Task: estimate the PBEsol result for a Zn₄TaZr₅(110) slab (space group P4/mmm) (9.4 Å film).
Answer: electronic DOS in a window of about ±0.2 eV centered on the Fermi energy 1.059 states/eV per atom